Within r2SCAN+rVV10//rev-vdW-DF2, Al/Cu-terminated θ-CuAl2(101) with adsorbed cyclo[CH2CH2CH2CH2CH2CH2CHCH] (remark: the same calculation in rev-vdW-DF2 missed its lab check on binding energies) is found to have a G_ads (harmonic), 10 Pa, 200 °C of 0.47 eV, a G_ads (harmonic), 10 Pa, 300 °C of 0.73 eV and a G_ads (harmonic), 10 Pa, 400 °C of 0.98 eV.